{"compound": "tetragonal ordered SrSe0.5S0.5", "space_group": "P4/mmm, tetragonal", "system": "Sb(Se), 1 out of 8", "method": "BLYP", "remark": "doubtful: it includes the strain energy of another functional's geometry", "energy of substitution [eV]": 3.8}